Relaxed structures from a DFT study of Cu on Si's site in SiC (P63mc)

They can include metastable forms and reference structures, such as a clean host or a free molecule. Learned potentials proposed many of the starting structures, and made any amorphous part.

A periodic cell (C48CuSi47, charge +1), relaxed in HSE06:
96
Lattice="0 0 10.0772 9.2335 5.3309 0 0 10.6619 0" pbc="T T T"
Si 7.689 13.326 -0.001
C 7.6 8.035 1.813
C 1.627 2.742 1.854
C 0.004 5.342 1.885
C 3.079 5.344 1.885
C 6.143 5.32 1.887
C 1.532 8.005 1.887
C 4.611 8 1.883
C 3.077 10.663 1.891
C 6.154 10.651 1.881
C 4.609 13.322 1.887
C 7.684 13.311 1.888
C 9.198 15.884 1.854
Cu 0.002 1.782 2.514
Si 4.607 4.439 2.525
Si 7.659 4.423 2.536
Si 1.54 4.479 2.535
Si 3.082 7.116 2.527
Si 6.143 7.085 2.521
Si 1.555 9.781 2.544
Si 4.619 9.767 2.522
Si 7.715 9.788 2.526
Si 3.086 12.425 2.539
Si 6.153 12.431 2.527
Si 9.228 12.448 2.525
C 1.544 4.447 4.418
C 4.617 4.439 4.415
C 0.001 7.106 4.416
C 3.08 7.106 4.415
C 6.153 7.103 4.408
C 1.546 9.766 4.423
C 4.617 9.772 4.414
C 7.698 9.773 4.41
C 3.091 12.434 4.42
C 6.159 12.436 4.414
C 7.69 15.096 4.419
C 0.026 1.761 4.532
Si 1.571 2.676 5.04
Si 0.004 5.331 5.042
Si 3.083 5.331 5.042
Si 6.153 5.326 5.043
Si 1.542 7.989 5.044
Si 4.615 7.997 5.039
Si 7.68 8.002 5.026
Si 0.003 10.629 5.047
Si 3.083 10.659 5.049
Si 6.154 10.661 5.037
Si 4.625 13.327 5.044
Si 7.696 13.32 5.045
C 1.547 2.667 6.93
C 0 5.33 6.925
C 3.079 5.333 6.927
C 6.154 5.33 6.926
C 1.54 7.993 6.929
C 4.614 7.994 6.924
C 7.696 7.994 6.919
C 0.002 10.654 6.936
C 3.079 10.661 6.932
C 6.157 10.663 6.922
C 4.623 13.326 6.929
C 7.695 13.324 6.93
Si 0.004 3.556 7.545
Si 7.692 6.215 7.545
Si 6.149 8.888 7.542
Si 3.088 3.558 7.553
Si 1.54 6.218 7.558
Si 4.617 6.219 7.557
Si 0.002 8.876 7.558
Si 3.077 8.885 7.559
Si 7.696 11.548 7.557
Si 1.542 11.55 7.555
Si 4.619 11.55 7.559
Si 6.158 14.215 7.56
C -0.001 3.56 9.44
C 3.085 3.561 9.45
C 7.687 6.219 9.438
C 6.146 8.889 9.434
C 1.538 0.892 9.453
C 6.155 3.555 9.455
C 1.537 6.224 9.453
C 4.616 6.221 9.452
C 3.077 8.888 9.455
C 4.616 11.551 9.454
C 7.695 11.551 9.452
C 9.231 14.213 9.455
Si 9.224 5.343 10.05
Si 7.693 7.997 10.027
Si 1.531 2.671 10.05
Si 4.615 2.664 10.075
Si -0.001 5.336 10.071
Si 3.074 5.337 10.074
Si 6.15 5.33 10.072
Si 1.54 8.001 10.074
Si 4.614 7.996 10.071
Si 3.077 10.664 10.076
Si 6.157 10.662 10.067

A periodic cell (C48CuSi47, charge +1), relaxed in DD-RSH-CAM:
96
Lattice="0 0 10.0772 9.2335 5.3309 0 0 10.6619 0" pbc="T T T"
Si 7.689 13.324 -0.001
C 7.58 8.05 1.807
C 9.201 15.86 1.85
C 4.612 2.663 1.887
C 1.644 2.751 1.851
C 0.004 5.34 1.885
C 3.081 5.345 1.885
C 6.146 5.322 1.885
C 1.532 8.001 1.887
C 4.608 8.002 1.882
C 3.075 10.664 1.891
C 6.151 10.653 1.88
C 7.683 13.309 1.888
Cu 0.002 1.781 2.513
Si 4.609 4.441 2.524
Si 7.658 4.421 2.536
Si 1.542 4.482 2.536
Si 3.081 7.116 2.526
Si 6.139 7.087 2.521
Si 1.557 9.776 2.544
Si 4.617 9.769 2.521
Si 7.712 9.793 2.526
Si 3.089 12.425 2.54
Si 6.152 12.431 2.527
Si 9.227 12.446 2.524
C 1.544 4.447 4.419
C 4.616 4.44 4.415
C 0.001 7.107 4.416
C 3.079 7.108 4.414
C 6.153 7.103 4.408
C 1.545 9.766 4.423
C 4.617 9.771 4.413
C 7.699 9.771 4.41
C 3.09 12.435 4.421
C 6.158 12.434 4.414
C 7.69 15.095 4.419
C 0.026 1.76 4.554
Si 1.572 2.678 5.044
Si 0.004 5.333 5.041
Si 3.083 5.334 5.042
Si 6.153 5.326 5.042
Si 1.542 7.989 5.044
Si 4.615 7.997 5.037
Si 7.677 8.002 5.029
Si 0.002 10.625 5.05
Si 3.083 10.659 5.048
Si 6.156 10.66 5.035
Si 4.627 13.327 5.042
Si 7.695 13.319 5.045
C 1.547 2.667 6.935
C 0.002 5.332 6.924
C 3.08 5.333 6.927
C 6.152 5.328 6.925
C 1.539 7.995 6.929
C 4.614 7.996 6.922
C 7.699 7.993 6.923
C 0.001 10.654 6.94
C 3.08 10.661 6.93
C 6.157 10.661 6.921
C 4.621 13.326 6.927
C 7.694 13.323 6.93
Si 0.005 3.559 7.546
Si 7.689 6.212 7.546
Si 6.149 8.887 7.542
Si 3.088 3.559 7.554
Si 1.542 6.22 7.557
Si 4.617 6.221 7.556
Si 0 8.875 7.558
Si 3.078 8.885 7.558
Si 1.544 11.548 7.556
Si 4.62 11.55 7.557
Si 7.696 11.547 7.556
Si 6.157 14.213 7.558
C 0 3.56 9.441
C 3.086 3.562 9.45
C 7.688 6.219 9.44
C 6.145 8.89 9.433
C 1.537 0.893 9.455
C 6.156 3.553 9.454
C 1.539 6.223 9.452
C 4.616 6.223 9.451
C 3.075 8.89 9.453
C 7.695 11.549 9.451
C 4.617 11.552 9.452
C 9.231 14.211 9.455
Si 9.224 5.341 10.05
Si 7.692 7.999 10.026
Si 1.532 2.672 10.051
Si 4.615 2.664 10.075
Si 0.001 5.337 10.071
Si 3.076 5.338 10.075
Si 6.149 5.329 10.071
Si 1.54 8 10.075
Si 4.612 7.999 10.07
Si 3.078 10.665 10.076
Si 6.156 10.663 10.067

A periodic cell (C48CuSi47, charge +1, net moment 4 μB), relaxed in HSE06:
96
Lattice="0 0 10.0772 9.2335 5.3309 0 0 10.6619 0" pbc="T T T"
Si 0.005 5.331 0.002
Si 3.083 5.332 0.003
Si 6.16 5.333 0.004
Si 1.544 7.993 0
Si 4.618 7.999 0.002
Si 6.159 10.665 0.002
Si 4.623 13.329 0.003
Si 7.699 13.326 0.003
C 1.639 2.72 1.844
C 7.591 8.059 1.845
C 0.002 10.544 1.845
C 0 5.336 1.887
C 3.082 5.334 1.887
C 6.153 5.328 1.89
C 1.544 7.986 1.884
C 4.605 7.997 1.887
C 3.079 10.657 1.882
C 6.147 10.671 1.886
C 4.621 13.326 1.886
C 7.692 13.319 1.888
Si 4.616 4.44 2.518
Si 7.688 4.438 2.525
Si 1.538 4.453 2.522
Si 0.003 7.111 2.519
Si 3.079 7.108 2.52
Si 6.147 7.103 2.522
Cu 9.232 7.108 2.512
Si 1.552 9.765 2.521
Si 4.617 9.774 2.517
Si 7.695 9.789 2.52
Si 3.088 12.429 2.523
Si 6.158 12.44 2.518
C 1.539 4.444 4.412
C 4.615 4.443 4.41
C 7.69 4.44 4.415
C 0 7.107 4.412
C 3.075 7.106 4.412
C 6.147 7.108 4.412
C 1.54 9.768 4.409
C 4.615 9.774 4.411
C 7.691 9.778 4.41
C 3.084 12.437 4.412
C 6.155 12.439 4.411
C 9.229 7.107 4.527
Si 1.547 2.667 5.034
Si 4.615 2.666 5.035
Si 3.074 5.33 5.036
Si 6.15 5.33 5.039
Si 1.535 7.994 5.037
Si 4.606 7.997 5.037
Si 7.678 8.002 5.035
Si 3.071 10.66 5.037
Si 6.15 10.662 5.035
Si 9.229 10.658 5.036
Si 7.691 13.323 5.037
Si 9.232 15.977 5.037
C 1.546 2.67 6.926
C 0.001 5.333 6.921
C 3.082 5.334 6.921
C 6.158 5.33 6.923
C 1.54 7.993 6.923
C 4.616 7.996 6.923
C 7.691 8 6.928
C 0 10.656 6.929
C 3.082 10.662 6.922
C 6.155 10.664 6.92
C 4.622 13.328 6.921
C 7.695 13.325 6.922
Si 1.535 0.886 7.554
Si 3.081 3.556 7.557
Si 6.154 3.552 7.563
Si 1.536 6.215 7.56
Si 4.615 6.218 7.562
Si 7.69 6.218 7.559
Si 3.071 8.884 7.558
Si 6.147 8.887 7.556
Si 9.23 8.883 7.556
Si 7.689 11.546 7.561
Si 4.613 11.551 7.56
Si 9.23 14.207 7.558
C 0 3.555 9.444
C 3.087 3.557 9.442
C 1.541 6.215 9.448
C 7.693 6.22 9.448
C 0.002 8.876 9.444
C 3.076 8.884 9.448
C 6.148 8.89 9.442
C 1.54 11.547 9.443
C 7.696 11.549 9.45
C 4.619 11.553 9.449
C 4.618 6.22 9.451
C 6.159 14.216 9.452
Si 0.001 0.002 10.063
Si 1.543 2.666 10.062
Si 7.697 7.999 10.064
Si 3.083 10.665 10.076

A periodic cell (C48CuSi47, charge +1, net moment 4 μB), relaxed in DD-RSH-CAM:
96
Lattice="0 0 10.0772 9.2335 5.3309 0 0 10.6619 0" pbc="T T T"
Si 0.005 5.331 0.002
Si 3.083 5.332 0.003
Si 6.16 5.333 0.004
Si 1.544 7.992 0
Si 4.617 7.999 0.002
Si 6.159 10.665 0.002
Si 4.624 13.329 0.003
Si 7.699 13.326 0.003
C 1.643 2.723 1.843
C 7.579 8.066 1.84
C 0.003 10.532 1.841
C 0 5.335 1.887
C 3.082 5.334 1.887
C 6.154 5.329 1.89
C 1.545 7.985 1.884
C 4.604 7.998 1.887
C 3.079 10.658 1.882
C 6.146 10.672 1.886
C 4.622 13.326 1.887
C 7.691 13.318 1.888
Cu 0 1.777 2.512
Si 4.616 4.44 2.518
Si 1.539 4.452 2.521
Si 0.003 7.111 2.519
Si 3.079 7.107 2.52
Si 6.144 7.104 2.522
Si 1.553 9.763 2.521
Si 4.617 9.775 2.517
Si 7.694 9.792 2.52
Si 3.088 12.43 2.522
Si 6.157 12.44 2.518
Si 7.687 15.098 2.525
C 1.54 4.444 4.412
C 4.616 4.444 4.41
C 7.691 4.44 4.415
C 0 7.107 4.412
C 3.075 7.106 4.411
C 6.147 7.109 4.413
C 1.54 9.768 4.408
C 4.616 9.774 4.411
C 7.691 9.778 4.41
C 3.084 12.437 4.412
C 6.156 12.44 4.411
C 9.23 7.107 4.536
Si 1.547 2.667 5.035
Si 4.616 2.666 5.035
Si 3.075 5.33 5.036
Si 6.15 5.33 5.039
Si 1.535 7.994 5.037
Si 4.606 7.998 5.037
Si 7.678 8.003 5.037
Si 3.072 10.66 5.037
Si 6.15 10.662 5.034
Si 9.23 10.658 5.036
Si 7.692 13.323 5.037
Si 9.232 15.977 5.038
C 1.548 2.67 6.927
C 0.001 5.332 6.921
C 3.082 5.334 6.921
C 6.158 5.331 6.923
C 1.541 7.992 6.922
C 4.616 7.996 6.922
C 7.69 8 6.929
C 0 10.655 6.931
C 3.082 10.663 6.922
C 6.155 10.664 6.92
C 4.622 13.329 6.921
C 7.695 13.325 6.922
Si 1.535 0.886 7.554
Si 3.082 3.557 7.557
Si 6.154 3.552 7.563
Si 1.536 6.215 7.56
Si 4.615 6.218 7.562
Si 7.69 6.218 7.56
Si 3.071 8.884 7.558
Si 6.146 8.887 7.556
Si 9.23 8.883 7.557
Si 7.689 11.546 7.56
Si 4.613 11.551 7.56
Si 9.231 14.206 7.557
C 0 3.555 9.445
C 3.088 3.557 9.442
C 1.541 6.214 9.448
C 7.693 6.22 9.448
C 0.002 8.875 9.443
C 3.076 8.884 9.448
C 6.147 8.891 9.442
C 1.54 11.547 9.444
C 7.695 11.549 9.449
C 4.618 11.553 9.449
C 4.618 6.22 9.451
C 6.159 14.216 9.452
Si 0.001 0 10.062
Si 1.544 2.667 10.063
Si 7.696 8 10.061
Si 3.083 10.665 10.076
